- orthorhombic As1 Fe1 O1 Sr1 (Cmc2_1, no. 36): DFT (r2SCAN) net magnetization 0.0 μB per atom
- monoclinic B8 Nb1 Ru4 Zr3 (Pm, no. 6): DFT (r2SCAN) shear modulus 128.8 GPa, elastic modulus (E) 330 GPa
- monoclinic Ca1 Fe14 Mn2 O24 (C2/m, no. 12): r²SCAN+U incompressibility 155 GPa
- tetragonal Ca4 Ge5 O24 Sr4 Ti3 (I4_1/a, no. 88), (100) surface: DFT (r2SCAN) (remark: may be polar) surface energy γ 1.3 J/m2